First-principles data

Ti$_{3}$Nb$_{3}$Al$_{2}$C$_{4}$ in #156, +1.5% biaxial strain in the (0001) plane; PET-OMAD-S (machine-learned potential); volume: 13.0 A^3/atom
CdZn4O5 in Imm2; PBE; volume: 13.0 A^3/atom